formula, system, method, remark, result
dissociation step *CH3OH → *CH3 + *OH on I/Mo(110) with 6.2 I atoms per nm² already on the surface, lateral cell area: 1.12 nm², harmonic transition-state theory on optB88-vdW//rev-vdW-DF2, "the same calculation in rev-vdW-DF2 missed its lab check on clean surfaces' barriers; only an estimate, as no saddle converged", "log10 of the rate constant of the forward reaction in s⁻¹ at 200 °C 3.7; log10 of the rate constant of the forward reaction in s⁻¹ at 300 °C 5.5; log10 of the rate constant of the forward reaction in s⁻¹ at 400 °C 6.8; log10 kb (s⁻¹ per site, unit coverages) at 300 °C -5.4; decadic logarithm of the reactive sticking coefficient at 300 °C in the absence of blocking by the layer -6.5"
the reaction RuCl2(CO)3* + AlCl3* → RuCl(CO)3* + AlCl4* on Al/Ru-terminated RuAl(110), -, harmonic transition-state theory on rev-vdW-DF2, this method missed its lab check on barriers; a much lower path may exist, "log10 of the forward rate constant in s⁻¹ at 200 °C, per site at unit coverages -5.1; log10 of the forward rate constant in s⁻¹ at 300 °C, per site at unit coverages -2.0; log10 of the forward rate constant in s⁻¹ at 400 °C, per site at unit coverages 0.2; log10 kb (s⁻¹ per site, unit coverages) at 300 °C -3.0"
reaction Ru(PhEt)(chd)* → Ru(PhEt)* + chd* on Ru(10-15) precovered with 5.9 O per nm², "1.69 nm² cell, PhEt: ethylbenzene, chd: 1,3-cyclohexadiene", harmonic transition-state theory on rev-vdW-DF2, "this method missed its lab check on clean surfaces' barriers; a bond is so stretched that an adsorbate may be little more than its pieces; the layer rearranges into a higher form than its reference, and a lower one may exist; the barrier may be far too high, as the path may not begin at the reactant's lowest pose; the search may have missed a lower arrangement of the layer; only an estimate, as no saddle converged; may be too fast, as any rise to the separated fragments isn't counted", log10 of the rate constant of the forward reaction in s⁻¹ at 200 °C 5.1; log10 of the rate constant of the forward reaction in s⁻¹ at 300 °C 6.8; log10 of the rate constant of the forward reaction in s⁻¹ at 400 °C 8.0
reaction Ni(CH2CHCH2)(Cp)* → Ni(Cp)* + CH2CHCH2* on Ni-terminated δ-Ni2Si(100) (axes b < a < c) precovered with 7.6 H per nm², lateral cell area: 1.05 nm², harmonic transition-state theory on r²SCAN+rVV10//rev-vdW-DF2, "the same calculation in rev-vdW-DF2 missed its lab check on clean surfaces' barriers; the layer rearranges into a higher form than its reference, and a lower one may exist; an adsorbate's ring lies on the surface, and has nearly left its metal; close to its periodic image, so may depend on the cell's size; a lower path may have been missed; only an estimate, as no saddle converged; may be too fast, as any rise to the separated fragments isn't counted", log10 of the rate constant of the forward reaction in s⁻¹ at 200 °C 6.7; log10 of the rate constant of the forward reaction in s⁻¹ at 300 °C 8.0; log10 of the rate constant of the forward reaction in s⁻¹ at 400 °C 8.9
CH3C(O)O* + O* → CH2C(O)O* + OH* step on the (111) surface of Pt, -, harmonic transition-state theory on rev-vdW-DF2, this method missed its lab check on barriers, "log10 of the forward rate constant in s⁻¹ at 200 °C, per site at unit coverages -5.5; log10 of the forward rate constant in s⁻¹ at 300 °C, per site at unit coverages -2.5; log10 of the forward rate constant in s⁻¹ at 400 °C, per site at unit coverages -0.3; log10 kb (s⁻¹ per site, unit coverages) at 300 °C 3.8"
the reaction H2* → 2 H* on Si-terminated TaSi2(10-12) precovered with 15.7 H per nm², 1.53 nm² cell, harmonic transition-state theory on RPBE//rev-vdW-DF2, the surface itself rearranges; the layer rearranges into a lower form than its reference; the layer has a lower arrangement that the search missed; counts from the reactant's rearranged layer; the search may have missed a lower arrangement of the layer; DFT didn't follow the whole path, log10 of the rate constant of the forward reaction in s⁻¹ at 200 °C -3.1; log10 of the rate constant of the forward reaction in s⁻¹ at 300 °C -0.9; log10 of the rate constant of the forward reaction in s⁻¹ at 400 °C 0.6
the reaction Ir(cyclo[C(CH2)CHCHCHCH])* → Ir* + cyclo[C(CH2)CHCHCHCH]* on Ir(211), -, harmonic transition-state theory on rev-vdW-DF2, "this method missed its lab check on barriers; an adsorbate's ring lies on the surface, and has nearly left its metal", log10 of the rate constant of the forward reaction in s⁻¹ at 200 °C 2.3; log10 of the rate constant of the forward reaction in s⁻¹ at 300 °C 4.2; log10 of the rate constant of the forward reaction in s⁻¹ at 400 °C 5.6
the reaction Ni(iPr-amd)2* → Ni(CH3CH(CH2)NC(CH3)NCH(CH3)CH3)(iPr-amd)* + H* on Al/Ni-terminated NiAl(110) precovered with 12.2 Al per nm², "1.64 nm² cell, iPr-amd: N,N'-diisopropylacetamidinate", harmonic transition-state theory on r²SCAN+rVV10//rev-vdW-DF2, "the same calculation in rev-vdW-DF2 missed its lab check on clean surfaces' barriers; the surface itself rearranges; may be too fast, as any rise to the separated fragments isn't counted", log10 of the rate constant of the forward reaction in s⁻¹ at 200 °C 0.9; log10 of the rate constant of the forward reaction in s⁻¹ at 300 °C 3.0; log10 of the rate constant of the forward reaction in s⁻¹ at 400 °C 4.4; log10 of the reactive sticking coefficient at 300 °C 0.0
reaction Ni(Cp)* → Ni* + (Cp)* on Al-terminated Ni2Al3(10-11), -, harmonic transition-state theory on optB88-vdW//rev-vdW-DF2, the same calculation in rev-vdW-DF2 missed its lab check on barriers; a much lower path may exist, "log10 of the rate constant of the forward reaction in s⁻¹ at 200 °C -1.5; log10 of the rate constant of the forward reaction in s⁻¹ at 300 °C 0.8; log10 of the rate constant of the forward reaction in s⁻¹ at 400 °C 2.5; log10 kb (s⁻¹ per site, unit coverages) at 300 °C 6.4"
elementary step RhCl(CO)2* + O* ⟶ RhCl(CO)* + CO2* on O-precovered Rh(211) at 7.5 O per nm², lateral cell area: 1.07 nm², harmonic transition-state theory on optB88-vdW//rev-vdW-DF2, "the same calculation in rev-vdW-DF2 missed its lab check on clean surfaces' barriers; the layer rearranges into a higher form than its reference, and a lower one may exist; the barrier may be too high, as the path starts above the reactants' lowest state; the barrier may be too low, as DFT didn't follow the whole path; may be too fast, as any rise to the separated fragments isn't counted", "log10 of the forward rate constant in s⁻¹ at 200 °C, per site at unit coverages -4.8; log10 of the forward rate constant in s⁻¹ at 300 °C, per site at unit coverages -1.6; log10 of the forward rate constant in s⁻¹ at 400 °C, per site at unit coverages 0.6"
surface reaction SiBr3Cl_ads → SiBr3_ads + Cl_ads on tetragonal MoSi2(110) terminated by both Mo and Si atoms, -, harmonic transition-state theory on RPBE//rev-vdW-DF2, "the barrier may be too low, as DFT didn't follow the whole path", "log10 of the rate constant of the forward reaction in s⁻¹ at 200 °C 8.7; log10 of the rate constant of the forward reaction in s⁻¹ at 300 °C 9.4; log10 of the rate constant of the forward reaction in s⁻¹ at 400 °C 9.8; log10 kb (s⁻¹ per site, unit coverages) at 300 °C 4.7; log10 of the reactive sticking coefficient at 300 °C -0.2"
"hydrogen transfer from cyclo[CH(CH3)CH2CH2CH2CH2]* to the Al-terminated D0_23-ZrAl3(110) surface, giving cyclo[C(CH3)CH2CH2CH2CH2]* + H*", -, harmonic transition-state theory on r²SCAN+rVV10//rev-vdW-DF2, the same calculation in rev-vdW-DF2 missed its lab check on barriers, "log10 of the rate constant of the forward reaction in s⁻¹ at 200 °C -1.8; log10 of the rate constant of the forward reaction in s⁻¹ at 300 °C 0.6; log10 of the rate constant of the forward reaction in s⁻¹ at 400 °C 2.3; log10 kb (s⁻¹ per site, unit coverages) at 300 °C 2.9; log10 of the reactive sticking coefficient at 300 °C -11.7"
reaction Ta((CH3)3CN)(HN(CH3)2)(N(CH3)2)(NH)* → Ta((CH3)3CN)(N(CH3)2)(NH)* + HN(CH3)2* on N-terminated ε-TaN(10-11), -, harmonic transition-state theory on r²SCAN+rVV10//rev-vdW-DF2, "the same calculation in rev-vdW-DF2 missed its lab check on barriers; only an estimate, as no saddle converged", "log10 of the rate constant of the forward reaction in s⁻¹ at 200 °C 6.9; log10 of the rate constant of the forward reaction in s⁻¹ at 300 °C 8.2; log10 of the rate constant of the forward reaction in s⁻¹ at 400 °C 9.1; log10 kb (s⁻¹ per site, unit coverages) at 300 °C -4.1"
the reaction Hf(NH)F4* → Hf(HF)NF3* on Hf/N-terminated HfN(100), -, harmonic transition-state theory on optB88-vdW//rev-vdW-DF2, "the same calculation in rev-vdW-DF2 missed its lab check on barriers; no saddle, and the path may rise further", log10 of the rate constant of the forward reaction in s⁻¹ at 200 °C -23.0; log10 of the rate constant of the forward reaction in s⁻¹ at 300 °C -16.4; log10 of the rate constant of the forward reaction in s⁻¹ at 400 °C -11.8; log10 of the reverse rate constant in s⁻¹ at 300 °C 7.7
reaction AlH3(N(CH3)3)* → AlH2(N(CH3)3)* + H* on Al/Co-terminated CoAl(110) precovered with 6.6 Cl per nm², lateral cell area: 0.91 nm², harmonic transition-state theory on optB88-vdW//rev-vdW-DF2, "the same calculation in rev-vdW-DF2 missed its lab check on clean surfaces' barriers; the layer rearranges into a higher form than its reference, and a lower one may exist; may be too fast, as any rise to the separated fragments isn't counted", log10 of the rate constant of the forward reaction in s⁻¹ at 200 °C 11.6; log10 of the rate constant of the forward reaction in s⁻¹ at 300 °C 11.9; log10 of the rate constant of the forward reaction in s⁻¹ at 400 °C 12.1; decadic logarithm of the reactive sticking coefficient at 300 °C in the absence of blocking by the layer 0.0
reaction Ti(N(CH3)2)2Cl2* → Ti(N(CH3)2)Cl2* + N(CH3)2* on Al-terminated Al3Ti(110) precovered with 2.9 CH3CH(CH2)CH3 per nm², lateral cell area: 1.4 nm², harmonic transition-state theory on RPBE//rev-vdW-DF2, "the layer rearranges into a higher form than its reference, and a lower one may exist; the search may have missed a lower arrangement of the layer; may be too fast, as any rise to the separated fragments isn't counted; the reactant is unbound in this method, so this means little", log10 of the rate constant of the forward reaction in s⁻¹ at 200 °C 7.1; log10 of the rate constant of the forward reaction in s⁻¹ at 300 °C 8.3; log10 of the rate constant of the forward reaction in s⁻¹ at 400 °C 9.1
"elementary step ScBr3* → ScBr2* + Br* on Al3Sc(111) (Al/Sc termination, Sc precoverage 10.3 nm⁻²)", lateral cell area: 1.16 nm², harmonic transition-state theory on r²SCAN+rVV10//rev-vdW-DF2, "the same calculation in rev-vdW-DF2 missed its lab check on clean surfaces' barriers; may include the slab's own magnetism; an adsorbed state may be short-lived; it may split as it lands; may be too fast, as any rise to the separated fragments isn't counted", log10 of the rate constant of the forward reaction in s⁻¹ at 200 °C 9.6; log10 of the rate constant of the forward reaction in s⁻¹ at 300 °C 10.1; log10 of the rate constant of the forward reaction in s⁻¹ at 400 °C 10.4
bond scission Si3H8* → SiH3SiHSiH3* + H* on Ni/Si-terminated NiSi(111) bearing 1.9 coadsorbed dimethylaminopropoxide (dmap) per nm², "1.54 nm² cell, dmap: 1-dimethylamino-2-propoxide", harmonic transition-state theory on optB88-vdW//rev-vdW-DF2, the same calculation in rev-vdW-DF2 missed its lab check on clean surfaces' barriers; an adsorbed state may be short-lived; it may split as it lands; the layer has a lower arrangement that the search missed, log10 of the rate constant of the forward reaction in s⁻¹ at 200 °C 8.7; log10 of the rate constant of the forward reaction in s⁻¹ at 300 °C 9.2; log10 of the rate constant of the forward reaction in s⁻¹ at 400 °C 9.5
reaction SiH3CH3* → CH3* + SiH3* on Si-terminated PtSi(011) (axes b < a < c) precovered with 5.1 F per nm², lateral cell area: 1.58 nm², harmonic transition-state theory on RPBE//rev-vdW-DF2, "it may split as it lands; the reactant is unbound in this method, so this means little", log10 of the rate constant of the forward reaction in s⁻¹ at 200 °C -13.9; log10 of the rate constant of the forward reaction in s⁻¹ at 300 °C -9.4; log10 of the rate constant of the forward reaction in s⁻¹ at 400 °C -6.2
the reaction SiF2N(CH3)2* → SiFN(CH3)2* + F* on Si-terminated Mo5Si3(110), -, harmonic transition-state theory on r²SCAN+rVV10//rev-vdW-DF2, the same calculation in rev-vdW-DF2 missed its lab check on barriers, "log10 of the rate constant of the forward reaction in s⁻¹ at 200 °C 4.4; log10 of the rate constant of the forward reaction in s⁻¹ at 300 °C 6.2; log10 of the rate constant of the forward reaction in s⁻¹ at 400 °C 7.4; log10 kb (s⁻¹ per site, unit coverages) at 300 °C 8.8"
surface reaction SiBrCH3_ads → CH3_ads + SiBr_ads over W(110), -, harmonic transition-state theory on optB88-vdW//rev-vdW-DF2, "the same calculation in rev-vdW-DF2 missed its lab check on barriers; the path may rise further; only an estimate, as no saddle converged", "log10 of the rate constant of the forward reaction in s⁻¹ at 200 °C 11.3; log10 of the rate constant of the forward reaction in s⁻¹ at 300 °C 11.7; log10 of the rate constant of the forward reaction in s⁻¹ at 400 °C 12.0; log10 kb (s⁻¹ per site, unit coverages) at 300 °C -14.5"
surface reaction MoO(HCl)(NH)(ads) → MoO(NH)(ads) + HCl(ads) on Mo/N-terminated β-Mo2N(001), -, harmonic transition-state theory on rev-vdW-DF2, this method missed its lab check on barriers; the program warned about an electronic state; no saddle was found on the path, "log10 of the rate constant of the forward reaction in s⁻¹ at 200 °C 11.3; log10 of the rate constant of the forward reaction in s⁻¹ at 300 °C 12.0; log10 of the rate constant of the forward reaction in s⁻¹ at 400 °C 12.5; log10 kb (s⁻¹ per site, unit coverages) at 300 °C 10.7"
the reaction cyclo[CH2CH2CHCHCH2CHCHCH]* → cyclo[CH2CHCHCH2CHCHCHCH]* + H* on Al/Cu-terminated θ-CuAl2(101), -, harmonic transition-state theory on optB88-vdW//rev-vdW-DF2, the same calculation in rev-vdW-DF2 missed its lab check on barriers, log10 of the rate constant of the forward reaction in s⁻¹ at 200 °C 3.0; log10 of the rate constant of the forward reaction in s⁻¹ at 300 °C 4.8; log10 of the rate constant of the forward reaction in s⁻¹ at 400 °C 6.1
"hydrogen transfer from cyclo[CH2CH2CH2CHCH]* to the mixed Al–Cu-terminated η2-CuAl(001) surface (axes b < c < a), giving cyclo[CH2CH2CHCHCH]* + H*", -, harmonic transition-state theory on optB88-vdW//rev-vdW-DF2, the same calculation in rev-vdW-DF2 missed its lab check on barriers, "log10 of the rate constant of the forward reaction in s⁻¹ at 200 °C 3.1; log10 of the rate constant of the forward reaction in s⁻¹ at 300 °C 4.8; log10 of the rate constant of the forward reaction in s⁻¹ at 400 °C 6.1; log10 kb (s⁻¹ per site, unit coverages) at 300 °C 5.8; log10 of the reactive sticking coefficient at 300 °C -0.7"